First-principles data

Q: What does r2SCAN+rVV10 give for monoclinic Ba2Be2P3 (#12)?
A: The mass per unit volume is 3.99 g/cm³, the energy relative to the most stable decomposition products is 95 meV atom⁻¹, the cohesive energy E_c is 4.16 eV atom⁻¹ and the density of states at the Fermi energy is 0.11 per eV per atom.

Q: What does r²SCAN give for TaNb3Ni2 (Fmm2)?
A: The mass per unit volume is 10.27 g/cm³, the energy relative to the most stable decomposition products is 1 meV atom⁻¹, the cohesive energy E_c is 6.28 eV atom⁻¹ and the density of states at the Fermi energy is 1.11 per eV per atom.

Task: estimate the r2SCAN+rVV10 result for YTe2 (P4/nmm).
Answer: mass per unit volume 6.59 g/cm³, cohesive energy E_c 4.49 eV atom⁻¹ and density of states at the Fermi energy 0.16 per eV per atom

As measured, PtS2 (P-3m1) has a density of 7.83 g/cm³.
Q: What does optB88-vdW give for 1T-PtS2?
A: The mass per unit volume is 7.56 g/cm³.

Experimentally, Sr2GeSe4 (orthorhombic, Ama2) has a density of 4.66 g/cm³ (calculated from lattice parameters).
Q: What does r2SCAN+rVV10 give for monoclinic Sr2GeSe4 (#11)?
A: The mass per unit volume is 4.76 g/cm³, the energy relative to the most stable decomposition products is 13 meV atom⁻¹ and the cohesive energy E_c is 4.18 eV atom⁻¹.

Q: What does r2SCAN+rVV10 give for monoclinic Sc3Bi2Te (#12)?
A: The mass per unit volume is 7.16 g/cm³, the energy relative to the most stable decomposition products is 18 meV atom⁻¹, the cohesive energy E_c is 4.37 eV atom⁻¹ and the density of states at the Fermi energy is 0.39 per eV per atom.

Measurements on LaCuOS (P4/nmm) find a density of 6.14 g/cm³ (measured density).
Q: What does r²SCAN give for tetragonal LaCuOS (#129)?
A: The mass per unit volume is 6.17 g/cm³, the energy relative to the most stable decomposition products is -22 meV atom⁻¹ and the cohesive energy E_c is 5.67 eV atom⁻¹.

Q: What does r2SCAN+rVV10 give for tetragonal BiCdO2Br (#107)?
A: The mass per unit volume is 7.68 g/cm³, the energy relative to the most stable decomposition products is 45 meV atom⁻¹ and the cohesive energy E_c is 3.48 eV atom⁻¹.

Task: estimate the r²SCAN result for rhombohedral YRh4Ga3 (#166).
Answer: mass per unit volume 9.77 g/cm³, energy relative to the most stable decomposition products 23 meV atom⁻¹, cohesive energy E_c 5.09 eV atom⁻¹ and density of states at the Fermi energy 0.24 per eV per atom

Experiment gives Mg3BN3 (hexagonal, Mg3BN3(I), low-pressure phase, P63/mmc) a density of 2.4 g/cm³ (calculated from lattice parameters).
Q: What does r²SCAN give for tetragonal Mg3BN3 (#123)?
A: The mass per unit volume is 2.80 g/cm³, the energy relative to the most stable decomposition products is 65 meV atom⁻¹ and the cohesive energy E_c is 4.66 eV atom⁻¹.

Q: What does r²SCAN give for tetragonal FeBi2 (#140)?
A: The mass per unit volume is 11.04 g/cm³, the energy relative to the most stable decomposition products is 361 meV atom⁻¹, the cohesive energy E_c is 2.71 eV atom⁻¹ and the density of states at the Fermi energy is 0.66 per eV per atom.

Task: estimate the PBEsol result for cubic Ni8Pd3As4 (#225).
Answer: mass per unit volume 9.90 g/cm³, energy relative to the most stable decomposition products -24 meV atom⁻¹ and density of states at the Fermi energy 0.29 per eV per atom